First-principles data

(cyclopentadienyl)tris(dimethylamido)hafnium adsorbed on H-covered Ru(0001) (1 ML, fcc sites) (surface cell area 1.01 nm², p = 10 Pa) was studied in transition-state theory on optB88-vdW//r2SCAN+rVV10 (remark: not checked against measurements; a lower, reacted state exists; another reaction may be faster), where its log10 of the equilibrium fractional coverage by the intact molecule, ignoring reactions (250 °C) equals -5.2.
The ruthenium interstitial in o-hafnium oxide (space group Pca2_1) (chemical potentials referenced to the elemental phases) was studied in HSE06 (remark: a lower state may be missing; a hybrid suits this metal reservoir poorly; not checked against measurements), where its formation energy with Fermi level in mid gap equals 4.64 eV, its most stable charge with Fermi level in mid gap equals 2 e, its formation energy with Fermi level at valence band top (charge +4) equals -3.98 eV, its formation energy with Fermi level at valence band top (charge +3) equals -3.18 eV, its formation energy with Fermi level at valence band top (charge +2) equals -1.43 eV and its formation energy with Fermi level at valence band top (charge +1) equals 2.22 eV.
Within ωB97M-V/C-PCM//B3LYP-D4 with no outer waters and a literature proton hydration energy, the dissociation of [CdCl(H2O)5]⁺ into [CdCl(OH)(H2O)3], H2O and H⁺ in water (remark: the same calculation in ωB97M-V/SMD missed its lab check) is found to have a pKa at 25 °C of 9.2.
Within PBE0-D3(BJ)//ωB97X-D3(BJ), the gas-phase dissociative ionization e⁻ + CHCl → CCl⁺ + H + 2 e⁻ (remark: a ground state's spin is unsure) is found to have a thermochemical threshold energy at 0 K of 12.29 eV.
V_O–Se complex near the a-Al2O3/a-InGaZnO4 interface (0.6 Å from interface 1 on the amorphous Al2O3 side) was studied in TASK (remark: one site in one model; a metastable level in HSE06; the passivant doesn't stay bonded at the defect; includes a wider rearrangement of the stack; its depth differs with its charge; the same calculation in HSE06 missed its lab check), where its transition level above valence band of amorphous InGaZnO4 (+4/+3) equals 1.26 eV.
Ti_4 cluster adsorbed on a freestanding MoS2 monolayer with a top-side S vacancy concentration of 1/16 (lowest total energy among the structures sampled, no cluster-surface reaction) was studied in HSE06+D3(BJ)//r2SCAN+rVV10 (remark: the same calculation in r2SCAN+rVV10 missed its lab check; rests on an intact structure that is metastable against reacting with the surface; the program warned about an electronic state; the flat form isn't level), where its binding energy per atom against free atoms (positive if bound) equals 3.86 eV.
An O atom (bonded to 3 In and 1 Zn; 3.52 Å from the defect) at an O vacancy (charge +2; the missing O was bonded to 1 In and 2 Ga; nearest metals In at 2.0 Å, Ga at 2.6 Å, Ga at 2.7 Å, Zn at 3.1 Å and Zn at 3.3 Å) in amorphous In-Ga-Zn oxide (In:Ga:Zn = 2:1:1) was studied in LAK on r2SCAN geometries (remark: such values missed their lab check; a learned potential made the glass), where its quadrupole coupling C_Q of ¹⁷O equals 1.56 MHz.
Within binary-encounter-Bethe (BEB) theory on Hartree-Fock orbitals with an ωB97M-V threshold, gaseous MoCl2(PMe3) (name: dichloro(trimethylphosphine)molybdenum) (remark: not checked against measurements; Hartree-Fock's electronic state may differ from DFT's) is found to have an electron-impact ionization rate coefficient (Maxwellian electrons, kT = 2 eV) of 7.5e-16 m³/s, an electron-impact ionization rate coefficient (Maxwellian electrons, kT = 3 eV) of 5.5e-15 m³/s, an electron-impact ionization rate coefficient (Maxwellian electrons, kT = 5 eV) of 3.4e-14 m³/s and an electron-impact ionization rate coefficient (Maxwellian electrons, kT = 10 eV) of 1.7e-13 m³/s.
Within HISS, the H interstitial near the interface between HfO2/SiO2 and Si0.5Ge0.5(001) strained to Si (0.3 Å into the Si0.5Ge0.5 from interface 1, the upper (001) face of Si0.5Ge0.5 against SiO2, bonded to 1 Ge + 1 Si at charge +1, bonded to 1 Si at charge -1, Fermi level at the VBM of Si0.5Ge0.5, against H2 molecules) (remark: one site in one model; not checked against measurements) is found to have a formation energy (charge +1) of 0.79 eV and a formation energy (charge -1) of 1.78 eV.
Within LDA, yttrium-doped HfO2 in the polar Pca2_1 phase, Y on 6.25% of cation sites with compensating V_O on 1.56% of O sites ((111) layer biaxially strained by -2%, one Hf30Y2O63 quasirandom cell, no configurational averaging) (remark: not checked against measurements) is found to have a mean static permittivity (at fixed strain) of 20.4, a static permittivity normal to the film (at fixed strain) of 21.2, a mean optical permittivity of 5.10, a static permittivity along the long axis a (at fixed strain) of 18.1, a static permittivity along b (at fixed strain) of 21.8 and a static permittivity along the polar axis c (at fixed strain) of 21.4.
Within ωB97M-V/SMD//B3LYP-D4 with no outer waters, the aqueous conversion of [Ce(NH3)(OH)(H2O)7]³⁺ (capped square antiprismatic, singlet) to [Ce(NH3)(OH)(H2O)5]³⁺ (capped trigonal prismatic, singlet) (balanced by liquid water) (remark: not checked against measurements) is found to have a standard Gibbs energy change at 25 °C of -0.2 kJ/mol.
CH3CH(CH3)CH(CH3)CH3 on Ru/Si-terminated RuSi(110) (CsCl prototype) was studied in rev-vdW-DF2 (remark: this method missed its lab check), where its adsorption energy (negative if bound) equals -0.60 eV and its formation energy (against CH4(g) and H2(g)) equals 2.56 eV.
Within rev-vdW-DF2//r2SCAN+rVV10, CH4/diamond(100)-(2×1) with one H on every dimer atom (intact molecule, surface coverage 0.99 nm^-2) (remark: not checked against measurements) is found to have an adsorption energy (negative if bound) of -0.10 eV.
Within LAK on r2SCAN geometries, a Ga atom (bonded to 6 O; to 5 O without the defect; 3.49 Å from the defect) at an O vacancy holding one H (charge -1; as H on metal; the missing O was bonded to 3 In and 1 Zn; nearest metals Zn at 1.5 Å, Zn at 1.7 Å, Zn at 1.8 Å, Zn at 2.4 Å and Zn at 3.2 Å) in InGaZnO4 with an amorphous structure (remark: such values missed their lab check; a learned potential made the glass; metals trap two of the electrons, and in HSE06 such forms are almost never as stable as charge +1; includes a lasting rearrangement of the glass) is found to have a quadrupole coupling C_Q of ⁷¹Ga of 14.7 MHz.
wurtzite Al0.75Sc0.25N with Ga on 16.7% of the cation sites ((0001) film at -2% biaxial strain, one quasi-random Al28Sc12Ga8N48 cell) was studied in r2SCAN+rVV10, where its mean Bader charge of Al equals 2.50 e, its mean Bader charge of Ga equals 1.65 e, its mean Bader charge of Sc equals 1.88 e and its mean Bader charge of N equals -2.20 e.
An O atom (neighbours Ga at 1.84 Å (which has 4 O), Zn at 2.11 Å (4 O), Zn at 2.17 Å (4 O), In at 2.19 Å (5 O)) in amorphous multicomponent oxide with In, Ga and Zn cations in a mole ratio of 1:3:6 (no defects, quench #1) was studied in r2SCAN ΔSCF (remark: not checked against measurements; a learned potential made the glass), where its core-level O 1s binding-energy shift (relative to its element's mean in the defect-free film) equals -0.05 eV.
Within r2SCAN, an O atom (bonded to 2 In and 1 Ga; 3.29 Å from the defect) at interstitial H (charge -1; as H on metal; nearest metals In at 1.8 Å, In at 2.1 Å, Ga at 2.9 Å, In at 3.0 Å and Ga at 3.4 Å) in amorphous In-Ga-Zn oxide (In:Ga:Zn = 2:3:1) (remark: not checked against measurements; a learned potential made the glass; usually not the lowest form at this charge; without the cell's charged background, about 0.2 eV higher per unit of positive charge; with the core hole its sign may differ) is found to have an initial-state O 1s binding-energy shift (relative to its element's mean in the defect-free film) of -0.53 eV and an initial-state O 1s binding-energy shift (relative to the same atom without the defect) of -0.04 eV.
Ga on Sc's site in Al3Sc (space group Pm-3m) was studied in r2SCAN, where its Bader charge of Ga equals -0.54 e, its magnetic moment of Ga equals 0.0 μB, its relaxation volume equals 1.2 Å³ and its shortest Ga-Al distance equals 2.84 Å.
a vacuum-separated ZrO2 (001) slab containing 8 cation planes and constructed from the non-centrosymmetric orthorhombic structure (space group Pca2_1) (bulk polarization along c, both surfaces with 2 H2O adsorbed apiece per 27 Å² cell, surface polarity assigned as cleaved) was studied in HSE06 on r2SCAN+rVV10 geometries (remark: not checked against measurements; the film left that phase as it relaxed, and what it became depends on the search; sensitive to the arrangement of H), where its vacuum level at the polarization's positive face minus that at its negative face equals -0.68 eV.
Within rev-vdW-DF2, an ordered monolayer of the aminosilane C15H35NSi (O-H* + R-SiMe2(NMe2) → O-SiMe2R* + HNMe2, R = undecyl) on α-cristobalite SiO2(101) with 4.9 single silanols per nm² (2.45 molecules per nm², 2 per cell) (remark: this kind of calculation missed its lab check; such tilts were far too large) is found to have a mean tilt of the tails from the surface normal of 61.5 degrees.
Within r2SCAN+rVV10//rev-vdW-DF2, the reaction Al(N(CH3)2)2* + TaF5* → Al(N(CH3)2)2F* + TaF4* on Al-terminated Al3Ta(110) (remark: the same calculation in rev-vdW-DF2 missed its lab check) is found to have an activation barrier from the separately adsorbed reactants of 0.10 eV.
Within PBE0-D3(BJ), the gas-phase reaction AlI3 + H2O → AlI2(OH) + HI is found to have a magnitude of the transition state's imaginary frequency of 257 cm-1, a O-H distance in the transition state (breaking bond) of 1.749 Å, a Al-I distance in the transition state (breaking bond) of 2.914 Å, a I-H distance in the transition state (forming bond) of 1.673 Å and a Al-O distance in the transition state (forming bond) of 1.734 Å.
Within r2SCAN ΔSCF on HSE06 geometries, an O atom (bonded to 2 Si at 1.63 to 1.67 Å with an angle of 130°; 3.3 Å from the defect's centre; 1.1 Å into the amorphous SiO2 from the Si/SiO2 interface at the channel's lower face) at a Si dangling bond (backed by three Si) (charge 0; spin moment 1 μB; 0.6 Å into the Si from the Si/SiO2 interface at the channel's lower face) in a stack of HfO2/SiO2 on Si(001) (model 2) (remark: atoms' shifts narrowly missed their lab check; one small model of the interface; the mean of any spin-split line) is found to have a core-level O 1s binding-energy shift (relative to the same atom without the defect) of -0.02 eV.
Within r2SCAN+rVV10, wurtzite Al0.750Ga0.250N, 180° domain wall, (10-10) wall plane (zigzag-type IDB*, one random solid-solution snapshot, N = 216 sites) is found to have a lattice constant a (of a single domain) of 3.121 Å and a lattice constant c (of a single domain) of 5.031 Å.